| Crystal | System | Functional | Remark | Core-level N 1s binding-energy shift (relative to N bonded to 2 C and Sb in gaseous Sb(NMe2)3) [eV] |
|---|---|---|---|---|
| (101) face of alpha-cristobalite SiO2 carrying 4.9 hydroxyls per square nanometre as single silanols | N atom (in C6H19N3Sb; bonded to H, 2 C and Sb) of reacted Sb(NMe2)3 (turned into C6H19N3Sb (with H from the slab, on O)), adsorbate coverage of 0.61 per nm² | HSE06 ΔSCF on r²SCAN+rVV10 geometries | not checked against measurements; other products may be lower; less sure, as electrons probably drifted into a level that the hole pulls down | 2.53 |